Relaxed structures from a DFT study of Au on W's site at the 1/2⟨111⟩ screw dislocation in W (Im-3m)

They can include metastable forms and reference structures, such as a clean host or a free molecule. Learned potentials proposed many of the starting structures, and made any amorphous part.

The defect in the dipole's cell (AuW692), relaxed in PBEsol with the first 510 atoms held:
693
Lattice="27.0911 -24.573 1.3645 27.0911 24.573 -1.3645 0 0 8.1959" pbc="T T T"
W 27.739 21.22 -1.048
W 14.846 12.286 -0.56
W 38.057 12.286 -0.622
W 18.725 10.058 -0.394
W 18.725 14.513 -0.394
W 34.188 14.516 -0.444
W 18.73 5.598 -0.292
W 22.596 7.825 -0.271
W 30.321 7.82 -0.297
W 26.46 10.053 -0.285
W 22.595 12.285 -0.315
W 30.324 12.285 -0.341
W 26.46 14.517 -0.285
W 22.596 16.746 -0.27
W 30.321 16.75 -0.297
W 26.457 5.587 -0.202
W 26.457 18.983 -0.201
W 30.312 21.222 -0.164
W 18.73 1.13 -0.056
W 9.648 3.382 -0.082
W 22.593 3.359 -0.137
W 26.447 1.117 -0.048
W 26.448 23.455 -0.047
W 9.663 7.834 0.073
W 18.719 -3.354 0.215
W 14.889 -1.138 0.218
W 13.558 5.616 0.33
W 13.552 10.061 0.293
W 4.501 -1.111 0.377
W 50.966 -1.122 0.412
W 36.767 14.515 0.355
W 14.84 -5.6 0.491
W 8.349 1.134 0.536
W 17.436 7.83 0.506
W 17.432 12.285 0.46
W 32.9 12.285 0.502
W 32.897 16.749 0.546
W 38.052 -10.062 0.614
W 4.494 3.365 0.618
W 21.306 10.056 0.584
W 29.036 10.053 0.603
W 25.172 12.285 0.616
W 21.306 14.514 0.584
W 29.035 14.518 0.603
W 13.577 1.143 0.677
W 17.444 3.369 0.681
W 21.307 5.595 0.679
W 29.031 5.586 0.688
W 25.172 7.822 0.658
W 25.172 16.748 0.659
W 21.307 18.976 0.68
W 29.031 18.985 0.689
W 10.966 -7.831 0.756
W 10.956 -3.378 0.835
W 25.167 3.355 0.781
W 25.166 21.217 0.783
W 21.302 1.125 0.865
W 8.365 5.604 0.854
W 7.092 -5.594 1.009
W 29.011 -3.359 1.044
W 17.446 -1.116 1.026
W 25.157 -1.118 0.955
W 25.147 -18.984 1.107
W 25.147 -5.588 1.108
W 21.292 -3.351 1.072
W 12.257 3.415 1.137
W 12.257 7.837 1.137
W 32.874 -18.973 1.198
W 21.283 -16.751 1.203
W 29.008 -16.746 1.177
W 25.144 -14.517 1.191
W 21.28 -12.286 1.248
W 29.009 -12.286 1.222
W 25.144 -10.054 1.192
W 21.283 -7.821 1.204
W 29.009 -7.825 1.177
W 49.684 -3.36 1.23
W 7.067 -1.116 1.246
W 32.879 -14.514 1.3
W 32.879 -10.059 1.301
W 17.422 -5.593 1.263
W 16.141 10.059 1.327
W 35.477 12.286 1.317
W 16.141 14.512 1.328
W 17.416 -10.056 1.35
W 13.556 -3.378 1.437
W 3.211 1.126 1.408
W 16.149 5.603 1.419
W 35.476 16.746 1.351
W 13.547 -12.287 1.528
W 36.758 -12.287 1.467
W 13.547 -7.831 1.515
W 20.017 7.828 1.501
W 23.884 10.054 1.53
W 31.611 10.053 1.461
W 20.015 12.285 1.454
W 27.748 12.285 1.518
W 23.884 14.516 1.531
W 31.611 14.518 1.461
W 20.017 16.743 1.502
W 10.935 1.141 1.594
W 7.069 3.37 1.591
W 23.882 5.591 1.617
W 27.747 7.82 1.56
W 27.747 16.75 1.561
W 23.882 18.98 1.618
W 31.605 18.983 1.552
W 40.643 -10.062 1.658
W 16.163 1.133 1.737
W 20.019 3.365 1.655
W 27.739 3.351 1.683
W 27.739 21.22 1.684
W 9.673 -5.6 1.781
W 23.876 1.121 1.778
W 27.728 -23.452 1.859
W 20.012 -1.111 1.896
W 27.729 -1.121 1.861
W 10.956 5.617 1.943
W 23.865 -21.221 1.955
W 27.721 -18.98 2.021
W 27.722 -5.591 2.021
W 23.865 -3.352 1.955
W 23.857 -16.751 2.078
W 31.587 -16.744 2.137
W 27.72 -14.516 2.108
W 23.856 -12.286 2.12
W 27.72 -10.055 2.108
W 23.857 -7.821 2.079
W 31.587 -7.828 2.138
W 19.999 -5.588 2.088
W 5.793 -3.355 2.058
W 16.145 -3.365 2.138
W 9.624 -1.138 2.056
W 38.057 12.286 2.11
W 19.993 -14.518 2.177
W 31.589 -12.286 2.185
W 19.993 -10.054 2.177
W 1.929 -1.114 2.218
W 14.85 7.834 2.201
W 14.846 12.286 2.172
W 35.463 -14.513 2.311
W 16.127 -12.286 2.321
W 35.463 -10.06 2.311
W 16.128 -7.826 2.288
W 5.783 1.13 2.329
W 52.247 1.117 2.321
W 18.725 10.058 2.338
W 18.725 14.513 2.338
W 34.188 14.516 2.288
W 14.865 3.382 2.354
W 18.73 5.598 2.44
W 30.321 7.82 2.435
W 26.46 10.053 2.447
W 22.595 12.285 2.417
W 30.324 12.285 2.391
W 26.46 14.517 2.447
W 30.321 16.75 2.435
W 39.348 -12.287 2.501
W 12.256 -10.059 2.502
W 12.257 -5.603 2.502
W 12.258 -1.144 2.499
W 26.457 5.587 2.53
W 22.596 7.825 2.461
W 22.596 16.746 2.462
W 26.457 18.983 2.531
W 9.648 3.382 2.65
W 22.593 3.359 2.595
W 30.312 21.222 2.568
W 18.73 1.13 2.676
W 26.447 1.117 2.684
W 26.448 23.455 2.685
W 22.584 -1.114 2.787
W 9.663 7.834 2.805
W 26.437 -21.217 2.856
W 8.368 -3.366 2.867
W 18.719 -3.354 2.947
W 26.438 -3.355 2.857
W 22.573 -18.986 2.95
W 30.297 -18.976 2.959
W 26.432 -16.749 2.979
W 22.568 -14.518 3.035
W 26.432 -12.285 3.023
W 22.568 -10.053 3.035
W 26.432 -7.823 2.98
W 22.573 -5.587 2.95
W 30.297 -5.596 2.959
W 14.889 -1.138 2.95
W 13.552 10.061 3.025
W 34.168 -16.743 3.132
W 30.298 -14.515 3.054
W 18.704 -12.286 3.137
W 30.298 -10.057 3.055
W 18.707 -7.823 3.093
W 4.501 -1.111 3.109
W 50.966 -1.122 3.144
W 13.558 5.616 3.062
W 36.767 14.515 3.087
W 34.172 -12.286 3.178
W 14.84 -5.6 3.223
W 17.436 7.83 3.238
W 17.432 12.285 3.192
W 32.9 12.285 3.234
W 38.052 -14.512 3.345
W 14.837 -10.058 3.283
W 38.052 -10.062 3.346
W 8.349 1.134 3.268
W 21.306 10.056 3.316
W 29.036 10.053 3.335
W 25.172 12.285 3.348
W 21.306 14.514 3.316
W 29.035 14.518 3.335
W 32.897 16.749 3.278
W 13.577 1.143 3.409
W 4.494 3.365 3.35
W 17.444 3.369 3.413
W 21.307 5.595 3.411
W 29.031 5.586 3.42
W 25.172 7.822 3.39
W 25.172 16.748 3.391
W 21.307 18.976 3.412
W 29.031 18.985 3.421
W 10.966 -7.831 3.488
W 25.167 3.355 3.513
W 25.166 21.217 3.515
W 10.956 -3.378 3.567
W 21.302 1.125 3.597
W 8.365 5.604 3.586
W 7.092 -5.594 3.741
W 25.157 -1.118 3.687
W 29.011 -21.213 3.774
W 25.147 -18.984 3.839
W 25.147 -5.588 3.84
W 21.292 -3.351 3.804
W 29.011 -3.359 3.776
W 17.446 -1.116 3.758
W 32.874 -18.973 3.93
W 21.283 -16.751 3.935
W 29.008 -16.746 3.909
W 25.144 -14.517 3.923
W 25.144 -10.054 3.924
W 21.283 -7.821 3.936
W 29.009 -7.825 3.909
W 12.257 3.415 3.869
W 12.257 7.837 3.869
W 32.879 -14.514 4.032
W 21.28 -12.286 3.98
W 29.009 -12.286 3.954
W 32.879 -10.059 4.033
W 17.422 -5.593 3.995
W 49.684 -3.36 3.962
W 7.067 -1.116 3.978
W 35.477 12.286 4.049
W 17.416 -10.056 4.082
W 3.211 1.126 4.14
W 16.141 10.059 4.059
W 16.141 14.512 4.06
W 35.476 16.746 4.083
W 36.758 -12.287 4.199
W 13.547 -7.831 4.247
W 13.556 -3.378 4.169
W 16.149 5.603 4.151
W 20.017 7.828 4.233
W 31.611 10.053 4.193
W 20.015 12.285 4.186
W 31.611 14.518 4.193
W 20.017 16.743 4.234
W 13.547 -12.287 4.26
W 10.935 1.141 4.326
W 7.069 3.37 4.323
W 23.882 5.591 4.349
W 27.747 7.82 4.292
W 23.884 10.054 4.262
W 27.748 12.285 4.25
W 23.884 14.516 4.263
W 27.747 16.75 4.293
W 31.605 18.983 4.283
W 40.643 -10.062 4.39
W 20.019 3.365 4.387
W 27.739 3.351 4.415
W 23.882 18.98 4.35
W 27.739 21.22 4.416
W 9.673 -5.6 4.513
W 16.163 1.133 4.469
W 23.876 1.121 4.51
W 27.728 -23.452 4.591
W 20.012 -1.111 4.628
W 27.729 -1.121 4.593
W 23.865 -21.221 4.687
W 23.865 -3.352 4.687
W 10.956 5.617 4.675
W 27.721 -18.98 4.753
W 23.857 -16.751 4.81
W 27.72 -14.516 4.84
W 27.72 -10.055 4.84
W 23.857 -7.821 4.811
W 19.999 -5.588 4.82
W 27.722 -5.591 4.753
W 5.793 -3.355 4.79
W 9.624 -1.138 4.788
W 38.057 12.286 4.842
W 31.587 -16.744 4.869
W 19.993 -14.518 4.909
W 23.856 -12.286 4.852
W 31.589 -12.286 4.917
W 19.993 -10.054 4.909
W 31.587 -7.828 4.87
W 16.145 -3.365 4.87
W 14.85 7.834 4.933
W 14.846 12.286 4.904
W 35.463 -14.513 5.043
W 35.463 -10.06 5.043
W 16.128 -7.827 5.02
W 1.929 -1.114 4.95
W 34.188 14.516 5.02
W 16.127 -12.286 5.053
W 5.783 1.13 5.061
W 52.247 1.117 5.053
W 14.865 3.382 5.086
W 18.725 10.058 5.07
W 22.595 12.285 5.149
W 30.324 12.285 5.123
W 18.725 14.513 5.07
W 39.348 -12.287 5.233
W 12.256 -10.059 5.234
W 12.257 -5.603 5.234
W 12.258 -1.144 5.231
W 18.73 5.598 5.172
W 22.596 7.825 5.193
W 30.321 7.82 5.167
W 26.46 10.053 5.179
W 26.46 14.517 5.179
W 22.596 16.746 5.194
W 30.321 16.75 5.167
W 22.593 3.359 5.327
W 26.457 5.587 5.262
W 26.457 18.983 5.263
W 30.312 21.222 5.3
W 18.73 1.13 5.408
W 26.447 1.117 5.416
W 9.648 3.382 5.382
W 26.448 23.455 5.417
W 22.584 -1.114 5.519
W 9.663 7.834 5.537
W 26.437 -21.217 5.588
W 8.368 -3.366 5.599
W 26.438 -3.355 5.589
W 22.573 -18.986 5.682
W 30.297 -18.976 5.691
W 26.432 -16.749 5.711
W 26.432 -7.823 5.712
W 22.573 -5.587 5.682
W 30.297 -5.596 5.691
W 18.719 -3.354 5.679
W 14.889 -1.138 5.682
W 22.568 -14.518 5.767
W 30.298 -14.515 5.786
W 26.432 -12.285 5.755
W 22.568 -10.053 5.767
W 30.298 -10.057 5.786
W 18.707 -7.823 5.825
W 4.501 -1.111 5.841
W 13.558 5.616 5.794
W 13.552 10.061 5.757
W 36.767 14.515 5.819
W 34.168 -16.743 5.864
W 18.704 -12.286 5.869
W 34.172 -12.286 5.91
W 50.966 -1.122 5.876
W 17.432 12.285 5.924
W 14.837 -10.058 6.015
W 14.84 -5.6 5.955
W 8.349 1.134 6
W 17.436 7.83 5.97
W 21.306 10.056 6.048
W 32.9 12.285 5.966
W 21.306 14.514 6.048
W 32.897 16.749 6.01
W 38.052 -14.512 6.077
W 38.052 -10.062 6.078
W 13.577 1.143 6.141
W 4.494 3.365 6.082
W 17.444 3.369 6.145
W 21.307 5.595 6.143
W 25.172 7.822 6.122
W 29.036 10.053 6.067
W 25.172 12.285 6.08
W 29.035 14.518 6.067
W 25.172 16.748 6.123
W 21.307 18.976 6.144
W 10.966 -7.831 6.22
W 25.167 3.355 6.245
W 29.031 5.586 6.152
W 29.031 18.985 6.153
W 25.166 21.217 6.247
W 10.956 -3.378 6.299
W 21.302 1.125 6.329
W 8.365 5.604 6.318
W 25.157 -1.118 6.419
W 29.011 -21.213 6.506
W 7.092 -5.594 6.473
W 21.292 -3.351 6.536
W 29.011 -3.359 6.508
W 17.446 -1.116 6.49
W 25.147 -18.984 6.571
W 29.008 -16.746 6.641
W 29.009 -7.825 6.641
W 25.147 -5.588 6.572
W 12.257 3.415 6.601
W 12.257 7.837 6.601
W 32.874 -18.973 6.662
W 21.283 -16.751 6.667
W 25.144 -14.517 6.655
W 21.28 -12.286 6.712
W 29.009 -12.286 6.686
W 25.144 -10.054 6.655
W 21.283 -7.821 6.668
W 17.422 -5.593 6.727
W 49.684 -3.36 6.693
W 7.067 -1.116 6.71
W 32.879 -14.514 6.764
W 17.416 -10.056 6.814
W 32.879 -10.059 6.765
W 16.141 10.059 6.791
W 35.477 12.286 6.781
W 16.141 14.512 6.792
W 35.476 16.746 6.815
W 36.758 -12.287 6.931
W 13.556 -3.378 6.901
W 3.211 1.126 6.872
W 16.149 5.603 6.883
W 31.611 10.053 6.925
W 20.015 12.285 6.918
W 31.611 14.518 6.926
W 13.547 -12.287 6.992
W 13.547 -7.831 6.979
W 20.017 7.828 6.965
W 27.747 7.82 7.024
W 23.884 10.054 6.994
W 27.748 12.285 6.982
W 23.884 14.516 6.995
W 20.017 16.743 6.966
W 27.747 16.75 7.025
W 31.605 18.983 7.016
W 40.643 -10.062 7.122
W 10.935 1.141 7.058
W 7.069 3.37 7.055
W 20.019 3.365 7.119
W 27.739 3.351 7.147
W 23.882 5.591 7.081
W 23.882 18.98 7.082
W 9.673 -5.6 7.245
W 16.163 1.133 7.201
W 23.876 1.121 7.242
W 27.728 -23.452 7.323
W 27.729 -1.121 7.325
W 23.865 -21.221 7.419
W 23.865 -3.352 7.419
W 20.012 -1.111 7.36
W 10.956 5.617 7.407
W 27.721 -18.98 7.485
W 23.857 -16.751 7.542
W 23.857 -7.821 7.543
W 27.722 -5.591 7.485
W 5.793 -3.355 7.522
W 9.624 -1.138 7.52
W 31.587 -16.744 7.601
W 19.993 -14.518 7.641
W 27.72 -14.516 7.572
W 23.856 -12.286 7.584
W 31.589 -12.286 7.649
W 19.993 -10.054 7.641
W 27.72 -10.055 7.572
W 31.587 -7.828 7.602
W 19.999 -5.588 7.552
W 16.145 -3.365 7.602
W 1.929 -1.114 7.682
W 14.85 7.834 7.665
W 35.463 -14.513 7.775
W 16.127 -12.286 7.785
W 35.463 -10.06 7.775
W 16.128 -7.827 7.752
W 5.783 1.13 7.793
W 52.247 1.117 7.785
W 14.865 3.382 7.819
W 39.348 -12.287 7.966
W 12.256 -10.059 7.966
W 12.257 -5.603 7.966
W 12.258 -1.144 7.963
W 26.437 -21.217 8.32
W 8.368 -3.366 8.331
W 26.438 -3.355 8.321
W 22.584 -1.114 8.251
W 22.573 -18.986 8.414
W 30.297 -18.976 8.423
W 26.432 -16.749 8.443
W 26.432 -7.823 8.444
W 22.573 -5.587 8.414
W 30.297 -5.596 8.423
W 22.568 -14.518 8.499
W 30.298 -14.515 8.518
W 26.432 -12.285 8.487
W 22.568 -10.053 8.499
W 30.298 -10.057 8.519
W 34.168 -16.743 8.596
W 18.704 -12.286 8.601
W 34.172 -12.286 8.642
W 18.707 -7.823 8.557
W 14.837 -10.058 8.748
W 38.052 -14.512 8.809
W 29.011 -21.213 9.238
W 34.189 10.055 -0.437
W 30.307 3.35 -0.155
W 44.514 5.589 -0.122
W 40.69 3.343 0.014
W 34.163 -3.368 0.244
W 40.635 7.819 0.155
W 47.112 -3.368 0.277
W 38.049 -1.091 0.276
W 43.267 -1.138 0.313
W 36.769 10.055 0.364
W 47.111 1.108 0.509
W 36.758 5.591 0.455
W 38.047 -5.605 0.58
W 32.897 7.822 0.557
W 32.873 3.352 0.719
W 43.26 3.355 0.718
W 47.091 5.588 0.712
W 41.938 -7.832 0.83
W 36.665 1.14 0.778
W 29.018 1.112 0.86
W 43.217 7.821 0.916
W 41.956 -3.374 0.969
W 32.872 -1.133 0.985
W 45.821 -5.602 1.064
W 39.348 10.054 1.142
W 32.877 -5.598 1.205
W 39.344 5.582 1.16
W 17.414 -14.519 1.349
W 36.751 -3.355 1.295
W 45.827 -1.136 1.278
Au 39.313 1.219 1.312
W 36.757 -7.83 1.44
W 42.016 1.113 1.43
W 49.677 1.113 1.413
W 35.475 7.826 1.37
W 45.817 3.349 1.554
W 35.422 3.366 1.558
W 31.601 5.589 1.564
W 40.648 -5.607 1.689
W 31.584 1.109 1.761
W 41.923 5.576 1.844
W 44.525 -7.831 1.866
W 35.439 -1.129 1.942
W 41.926 10.053 1.918
W 31.586 -3.366 1.993
W 44.537 -3.371 2.023
W 40.665 -1.115 1.973
W 38.058 7.821 2.14
W 35.46 -5.598 2.228
W 48.398 -1.129 2.219
W 44.547 1.106 2.341
W 37.96 3.384 2.324
W 34.189 10.055 2.294
W 48.385 3.35 2.427
W 34.174 5.594 2.404
W 39.347 -7.833 2.501
W 39.357 -3.391 2.5
W 30.307 3.35 2.578
W 44.511 5.588 2.609
W 34.134 1.112 2.657
W 43.238 -5.603 2.77
W 30.301 -1.128 2.784
W 40.617 3.326 2.776
W 40.636 7.82 2.885
W 34.164 -3.367 2.972
W 47.111 -3.368 3.009
W 38.037 -1.129 3.022
W 43.252 -1.139 3.039
W 18.705 -16.752 3.086
W 34.17 -7.829 3.136
W 36.768 10.057 3.095
W 47.11 1.108 3.239
W 36.747 5.61 3.195
W 38.049 -5.603 3.308
W 32.896 7.825 3.29
W 47.09 5.588 3.444
W 36.664 1.125 3.513
W 32.872 3.352 3.455
W 43.239 3.356 3.453
W 41.939 -7.833 3.562
W 29.017 1.112 3.592
W 43.216 7.82 3.647
W 41.956 -3.375 3.697
W 32.87 -1.133 3.719
W 45.821 -5.603 3.796
W 32.877 -5.599 3.937
W 39.343 5.588 3.89
W 39.348 10.055 3.874
W 36.743 -3.372 4.028
W 45.83 -1.137 4.008
W 17.414 -14.519 4.08
W 49.677 1.113 4.145
W 39.25 1.167 4.094
W 35.475 7.827 4.104
W 36.757 -7.831 4.172
W 41.982 1.121 4.195
W 35.437 3.364 4.294
W 45.813 3.35 4.283
W 31.602 5.589 4.297
W 40.649 -5.612 4.423
W 31.585 1.109 4.496
W 44.525 -7.831 4.598
W 41.927 5.583 4.568
W 31.586 -3.366 4.724
W 35.434 -1.14 4.68
W 40.672 -1.135 4.689
W 41.926 10.054 4.65
W 44.537 -3.373 4.753
W 38.058 7.826 4.874
W 35.46 -5.6 4.96
W 48.396 -1.129 4.95
W 38.024 3.372 5.027
W 34.189 10.055 5.027
W 44.55 1.104 5.063
W 34.176 5.595 5.138
W 39.347 -7.834 5.233
W 39.351 -3.401 5.23
W 48.385 3.35 5.158
W 30.309 3.35 5.311
W 44.514 5.591 5.341
W 34.155 1.108 5.391
W 43.238 -5.606 5.503
W 30.3 -1.129 5.516
W 40.67 3.371 5.513
W 40.637 7.822 5.616
W 34.165 -3.37 5.708
W 47.112 -3.369 5.741
W 38.025 -1.151 5.739
W 18.706 -16.751 5.818
W 43.274 -1.151 5.766
W 36.77 10.055 5.828
W 34.171 -7.829 5.868
W 36.763 5.586 5.928
W 38.048 -5.609 6.041
W 47.11 1.108 5.969
W 32.896 7.823 6.021
W 36.727 1.127 6.242
W 32.879 3.351 6.185
W 43.253 3.357 6.182
W 47.091 5.589 6.176
W 41.939 -7.834 6.295
W 29.018 1.112 6.324
W 41.959 -3.383 6.427
W 43.217 7.822 6.379
W 45.821 -5.602 6.529
W 32.87 -1.134 6.451
W 39.349 5.586 6.626
W 39.349 10.055 6.607
W 32.877 -5.599 6.669
W 45.83 -1.136 6.742
W 39.364 1.117 6.736
W 17.414 -14.519 6.813
W 36.745 -3.372 6.768
W 35.476 7.825 6.835
W 36.756 -7.832 6.904
W 42.029 1.103 6.912
W 49.677 1.113 6.877
W 35.451 3.361 7.019
W 45.82 3.35 7.015
W 31.603 5.587 7.029
W 40.647 -5.608 7.155
W 31.584 1.108 7.226
W 44.526 -7.832 7.33
W 41.938 5.6 7.306
W 40.693 -1.182 7.404
W 35.451 -1.134 7.409
W 41.927 10.055 7.383
W 31.586 -3.367 7.457
W 44.538 -3.374 7.488
W 38.059 7.821 7.605
W 35.461 -5.596 7.693
W 48.397 -1.129 7.682
W 44.561 1.105 7.797
W 38.046 3.347 7.774
W 48.386 3.35 7.891
W 34.178 5.592 7.868
W 39.347 -7.834 7.965
W 39.341 -3.397 7.962
W 34.142 1.111 8.114
W 43.238 -5.604 8.236
W 30.299 -1.128 8.248
W 18.706 -16.751 8.55
W 34.17 -7.829 8.601
